{"compound": "In7FeP8", "space_group": "P-4m2", "system": "far pair", "method": "OFR2", "remark": "doubtful: it includes the strain energy of another functional's geometry", "pair interaction energy E_int (negative values indicate attraction) [eV]": 0.072}
{"compound": "Ca6Mg3Cu10Au2Ga9", "space_group": "P2", "system": "far pair", "method": "r2SCAN", "remark": "doubtful: the reference from which the result counts may be unsound", "pair interaction energy E_int (negative values indicate attraction) [eV]": -0.551}
{"compound": "Mn₂ZnGa₉", "space_group": "#8", "system": "dopants close together", "method": "CHGNet 0.3.0 (machine-learned potential)", "pair interaction energy E_int (negative values indicate attraction) [eV]": 0.032}
{"compound": "Ta₄Nb₂Si₂C₇P", "space_group": "#156", "system": "far configuration", "method": "PET-MAD-S 1.6 (machine-learned potential)", "remark": "doubtful: the cells may differ in a second way, such as a distortion that only some of them made, so their differences needn't come from the stated change", "pair interaction energy E_int (negative values indicate attraction) [eV]": -1.184}
{"compound": "Cd₉Se₃Te₅S", "space_group": "#157", "system": "dopants close together", "method": "SCAN", "remark": "doubtful: it includes the strain energy of another functional's geometry", "pair interaction energy E_int (negative values indicate attraction) [eV]": 0.133}
{"compound": "Ag₇HgAl₄", "space_group": "#12", "system": "far configuration", "method": "r2SCAN", "remark": "doubtful", "pair interaction energy E_int (negative values indicate attraction) [eV]": 0.061}
{"compound": "Pb₄Hf₂Ti₂SeO₁₁", "space_group": "#1", "system": "far configuration", "method": "PBEsol", "remark": "doubtful: the reference from which the result counts may be unsound", "pair interaction energy E_int (negative values indicate attraction) [eV]": 0.275}
{"compound": "CsK₁₁Ga₁₂H₁₂", "space_group": "#1", "system": "far configuration", "method": "r2SCAN+D4", "remark": "doubtful: it includes the strain energy of another functional's geometry", "pair interaction energy E_int (negative values indicate attraction) [eV]": -0.010}
{"compound": "Be8PO7", "space_group": "Cm", "system": "close pair", "method": "PBEsol+SOC", "remark": "doubtful: it includes the strain energy of another functional's geometry", "pair interaction energy E_int (negative values indicate attraction) [eV]": -4.590}
{"compound": "Mg2Cd2Zn4AsTe7", "space_group": "Cm", "system": "middle pair", "method": "PBEsol", "pair interaction energy E_int (negative values indicate attraction) [eV]": 0.001}
{"compound": "Na₂ZrGe₂SO₆", "space_group": "#1", "system": "far configuration", "method": "vdW-DF2", "remark": "doubtful: it includes the strain energy of another functional's geometry", "pair interaction energy E_int (negative values indicate attraction) [eV]": 0.634}
{"compound": "Ti₇AgC₈", "space_group": "#123", "system": "far configuration", "method": "HSE06", "remark": "doubtful: it includes the strain energy of another functional's geometry", "pair interaction energy E_int (negative values indicate attraction) [eV]": -0.318}
{"compound": "Co₈Ga₇Ni", "space_group": "#227", "system": "far configuration", "method": "PBEsol", "remark": "doubtful: the cells may be in different spin or electronic states, so their differences needn't come from the stated change", "pair interaction energy E_int (negative values indicate attraction) [eV]": -0.056}
{"compound": "MoW₅S₃Te₉", "space_group": "#8", "system": "far configuration", "method": "optPBE-vdW", "remark": "doubtful: it includes the strain energy of another functional's geometry", "pair interaction energy E_int (negative values indicate attraction) [eV]": -0.002}
{"compound": "Mo₁₅Si₂Sb₁₀", "space_group": "#12", "system": "far configuration", "method": "PET-OMat-S (machine-learned potential)", "pair interaction energy E_int (negative values indicate attraction) [eV]": -0.085}
{"compound": "Rh₄LiSn₇", "space_group": "#1", "system": "dopant pair: middle", "method": "MACE-MPA-0 (machine-learned potential)", "remark": "doubtful: the cell, or its vacuum, may be too small for this result", "pair interaction energy E_int (negative values indicate attraction) [eV]": 0.154}
{"compound": "SnBGe10", "space_group": "P1", "system": "middle pair", "method": "LDA", "remark": "doubtful: it includes the strain energy of another functional's geometry", "pair interaction energy E_int (negative values indicate attraction) [eV]": 0.105}
{"compound": "Mg₁₁MnB₄N₁₂", "space_group": "#139", "system": "dopant pair: middle", "method": "MS-PBEl", "remark": "doubtful: it includes the strain energy of another functional's geometry", "pair interaction energy E_int (negative values indicate attraction) [eV]": 0.145}
{"compound": "As₁₄Be₂Te₁₉", "space_group": "#1", "system": "far configuration", "method": "rVV10", "remark": "doubtful: the cells may differ in a second way, such as a distortion that only some of them made, so their differences needn't come from the stated change", "pair interaction energy E_int (negative values indicate attraction) [eV]": -2.416}
{"compound": "Sc₇MoN₈", "space_group": "#69", "system": "dopants close together", "method": "MACE-MPA-0 (machine-learned potential)", "pair interaction energy E_int (negative values indicate attraction) [eV]": 0.423}
{"compound": "ordered Ga₀.₆Al₀.₄B₂P₃", "space_group": "#1", "system": "far configuration", "method": "r2SCAN", "remark": "doubtful: the reference from which the result counts may be unsound", "pair interaction energy E_int (negative values indicate attraction) [eV]": -0.057}
{"compound": "Y7AuO12", "space_group": "P1", "system": "middle pair", "method": "HSE06", "remark": "doubtful: two programs disagree under PBEsol", "pair interaction energy E_int (negative values indicate attraction) [eV]": -1.780}
{"compound": "Ti₁₃Mo₁₃Si₂C₂₄", "space_group": "#1", "system": "far configuration", "method": "PBEsol", "remark": "doubtful: the reference from which the result counts may be unsound", "pair interaction energy E_int (negative values indicate attraction) [eV]": -1.553}
{"compound": "Mg₅InY₈Ga₂", "space_group": "#65", "system": "dopants close together", "method": "PET-OMAD-S (machine-learned potential)", "pair interaction energy E_int (negative values indicate attraction) [eV]": 0.121}